Calculated properties

Ag4Au3Sn2 (space group C2/m) by r²SCAN → reflectivity (450 nm) 69 %, reflectivity (550 nm) 76 %, reflectivity (633 nm) 79 %, reflectivity (650 nm) 79 %
Mg6Ga5Sn (space group Immm) by r²SCAN → reflectivity (450 nm) 76 %, reflectivity (550 nm) 70 %, reflectivity (633 nm) 77 %, reflectivity (650 nm) 76 %
Li2AuCd2 (space group C2/m) by r²SCAN → reflectivity (450 nm) 71 %, reflectivity (550 nm) 82 %, reflectivity (633 nm) 81 %, reflectivity (650 nm) 80 %
ZnSb (space group P-1) by r2SCAN+rVV10 → reflectivity (450 nm) 49 %, reflectivity (550 nm) 46 %, reflectivity (633 nm) 46 %, reflectivity (650 nm) 46 %
La3Au2Zn2Si4 (space group Immm) by r²SCAN → reflectivity (450 nm) 50 %, reflectivity (550 nm) 52 %, reflectivity (633 nm) 50 %, reflectivity (650 nm) 50 %
Zr2ZnGa (space group P21/m) by r²SCAN → reflectivity (450 nm) 38 %, reflectivity (550 nm) 43 %, reflectivity (633 nm) 44 %, reflectivity (650 nm) 44 %
Zr4CSb2P (space group P-3m1) by r²SCAN → reflectivity (450 nm) 45 %, reflectivity (550 nm) 52 %, reflectivity (633 nm) 48 %, reflectivity (650 nm) 48 %
HfTi3 (space group P6_3/mmc) by r²SCAN → reflectivity (450 nm) 58 %, reflectivity (550 nm) 62 %, reflectivity (633 nm) 59 %, reflectivity (650 nm) 60 %